DFT results

| compound | system | theory | remark | result |
|---|---|---|---|---|
| amorphous Ga2O3 (a-Ga2O3) | O atom (bonded to 3 Ga; 3.18 Å from the defect) at an O vacancy (charge 0; the missing O was bonded to 3 Ga; nearest metals Ga at 1.5 Å, Ga at 1.6 Å, Ga at 2.1 Å, Ga at 3.2 Å and Ga at 3.4 Å) | DFT-r2SCAN | not checked against measurements; a learned potential made the glass; with the core hole its sign may differ | O 1s BE shift (initial state only) vs. mean O BE of the defect-free film 0.30 eV; initial-state oxygen 1s core-electron binding energy minus that of the same atom without the defect -0.17 eV |
| Hf(cyclo[CCHCHCHCH])(NH) adsorbed on Hf/N-terminated HfN(100) | - | RPBE//rev-vdW-DF2 | the same calculation in rev-vdW-DF2 missed its lab check | ΔE_form (ref. Hf(s), CH4(g), NH3(g), H2(g)) 5.04 eV |
| H_O in a-GaSnO (Ga:Sn = 1:1) | - | DFT-HSE06 | a learned potential made the glass; not checked against measurements; the RPA puts such levels lower in energy; some of its traps are shallow in r2SCAN, and may ionise in a larger cell; at some sites another trap is over 1 eV lower | standard deviation of the ε(+1/-1) transition level across defect sites 0.36 eV; spread (1σ) of the +1/-1 defect transition level over sites, once any downhill hop has occurred in each charge state 0.46 eV |
| Ge at the coincidence interface between Cu(111) and bilayer graphene | lowest-energy configuration, one solute atom per 0.66 nm² of interface, 12:13 surface-cell coincidence, in-plane rotation of 16.1°, in-plane strains of -1.5% and -1.5% in the graphene | r2SCAN+rVV10 | an idealized interface, with no sites tried inside the graphene | shortest Ge–Cu interatomic distance involving the solute 2.52 angstrom; shortest Ge–C interatomic distance involving the solute 3.25 angstrom; net Bader charge of the Ge solute -0.08 e; magnetic moment of the Ge solute (Hirshfeld) 0.00 μ_B; Voronoi atomic volume of segregated Ge 14.8 Å^3 |
| nitrided SiO2 on the 4H-SiC{0001} faces | C atom (bonded to 1 H at 1.11 Å and 3 Si at 1.86 to 1.90 Å; bonded to the added H; 1.1 Å into the 4H-SiC from the interface at the C face (000-1) of 4H-SiC) at interstitial H (charge 0; spin moment 1 μB; 2.1 Å into the 4H-SiC from the interface at the C face (000-1) of 4H-SiC) in a stack | HSE06 ΔSCF | atoms' shifts narrowly missed their lab check; one small model of the interface; the mean of any spin-split line | C 1s CLS vs. the mean BE inside defect-free 4H-SiC 0.27 eV |
| surface-fluorinated monoclinic HfO2(-111) (F areal density 18.3 nm⁻²) | one impact of a neutral 25 eV Ar atom, incident at 75° from the normal, on a line that passes 0.66 Å from F 1.8 Å above the top and 1.29 Å from F 1.0 Å above the top, slab at 0 K | r2SCAN molecular dynamics | one trajectory, not a mean | Ar projectile depth at deepest penetration (from the topmost host atom, positive downward) -3.02 angstrom; minimum projectile–F separation during the impact 1.72 angstrom; minimum projectile–Hf separation during the impact 3.09 angstrom; max. recoil KE of any O slab atom 0.66 eV; max. recoil KE of any Hf slab atom 0.38 eV; max. recoil KE of any F slab atom 7.09 eV |
| bare β-Si3N4(0001) | C atom (bonded to H and 2 C, and to Si of the surface) of intact adsorbed Pt(MeCp)Me3, coverage 0.67 per nm² | PBEsol ΔSCF on r2SCAN+rVV10 geometries | its lab check passed, but had no case like this; the surface is metastable, as it has a lower form; partly dissociated, with a bond stretched by over 18%; at best metastable, as a reacted form is lower | C 1s core-level binding energy (CLBE, from the surface's pre-adsorption vacuum level, aligned to one measured peak) 289.93 eV |
| bare CoSi2(111), ending in a Si-Co-Si trilayer | ordered monolayer of the thiol C10H5F17S (R-SH → RS* + ½ H2, R = 1H,1H,2H,2H-perfluorodecyl) | optB88-vdW on rev-vdW-DF2 geometries | this kind of calculation missed its lab check | packing density with the lowest energy per molecule among 2.34, 2.73 and 3.28 2.73 molecules/nm² |